Calculated properties

With HSE06, we obtain for Li_{Ga} in gallium nitride (charge -1, spin 1/2, about C3v symmetry, nucleus: Ga with 4 N at 1.94 to 1.95 Å, 4.37 Å from the atom with the most spin, mean of 6 alike) (remark: the isotropic part lacks core polarization) a ⁶⁹Ga principal hyperfine coupling constant (smallest in magnitude) of -5.19 MHz, a ⁶⁹Ga A-tensor eigenvalue of intermediate magnitude of -7.42 MHz and a ⁶⁹Ga principal hyperfine coupling constant (largest in magnitude) of -7.74 MHz.

Calculations on Fe_{Ga} in monoclinic gallium oxide (charge 0, spin 5/2, on the Ga site with 6 O at a mean 2.00 Å, about Cs symmetry, nucleus: Ga with 6 O at 1.94 to 2.07 Å, 3.05 Å from the atom with the most spin, mean of 2 alike) with HSE06 (remark: the isotropic part lacks core polarization) yield a ⁶⁹Ga principal hyperfine coupling constant (smallest in magnitude) of 2.69 MHz, a ⁶⁹Ga A-tensor eigenvalue of intermediate magnitude of 2.98 MHz and a ⁶⁹Ga principal hyperfine coupling constant (largest in magnitude) of 4.97 MHz.

With HSE06, we obtain for Zn_{In} in IGZO (P2/m, no. 10) (Ga and Zn ordered in rows, charge 0, spin 1/2, on the In site with 6 O at a mean 2.19 Å, about C2h symmetry, nucleus: Ga with 5 O at 1.87 to 2.17 Å, 3.89 Å from the atom with the most spin, mean of 2 alike) (remark: the isotropic part lacks core polarization) a ⁶⁹Ga principal hyperfine coupling constant (smallest in magnitude) of -4.34 MHz, a ⁶⁹Ga A-tensor eigenvalue of intermediate magnitude of -4.54 MHz and a ⁶⁹Ga principal hyperfine coupling constant (largest in magnitude) of -4.76 MHz.

With HSE06, we obtain for As_{i} in gallium arsenide (charge 0, spin 1/2, about Cs symmetry, nucleus: Ga with 5 As at 2.44 to 2.72 Å, 2.72 Å from the atom with the most spin, mean of 2 alike) (remark: the isotropic part lacks core polarization) a ⁶⁹Ga principal hyperfine coupling constant (smallest in magnitude) of -81.8 MHz, a ⁶⁹Ga A-tensor eigenvalue of intermediate magnitude of -82.8 MHz and a ⁶⁹Ga principal hyperfine coupling constant (largest in magnitude) of -93.0 MHz.